{"compound": "Ca4Pt2Zn3", "space_group": "C2/m", "method": "r2SCAN meta-GGA", "volume [Å³ per atom]": 24}
{"compound": "tetragonal Ag1 Co1 La2 Zn1", "space_group": "P4/mmm", "method": "r2SCAN meta-GGA", "volume [Å³ per atom]": 25}
{"compound": "monoclinic Cl8 Mn2 Sb1 Tl1", "space_group": "C2/m", "method": "r²SCAN+U+rVV10", "volume [Å³ per atom]": 28}
{"compound": "cubic Ge2 N1 O1 Sr6", "space_group": "Fm3̄m", "method": "r²SCAN+rVV10", "volume [Å³ per atom]": 26}
{"compound": "tetragonal Cl4 Cs2 Tl1", "space_group": "I4/mmm", "method": "r²SCAN+rVV10", "volume [Å³ per atom]": 36}
{"compound": "rhombohedral Ni1 Os3 Sc2", "space_group": "R3̄m", "method": "r2SCAN meta-GGA", "volume [Å³ per atom]": 16}
{"compound": "tetragonal Cu1 In1 Nb1", "space_group": "I4mm", "method": "r2SCAN meta-GGA", "volume [Å³ per atom]": 17}
{"compound": "Ti2Co4Ga3", "space_group": "P-3m1", "method": "r2SCAN meta-GGA", "volume [Å³ per atom]": 13}
{"compound": "monoclinic Co4 Ni8 Rh1", "space_group": "C2/m", "method": "r2SCAN meta-GGA", "volume [Å³ per atom]": 11}
{"compound": "orthorhombic Ir1 La5 Sn2", "space_group": "Pbam", "method": "r2SCAN meta-GGA", "volume [Å³ per atom]": 32}
{"compound": "monoclinic Co2 In3 La3", "space_group": "C2/m", "method": "r2SCAN meta-GGA", "volume [Å³ per atom]": 24}
{"compound": "YPd", "space_group": "Pnma", "method": "r2SCAN meta-GGA", "volume [Å³ per atom]": 22}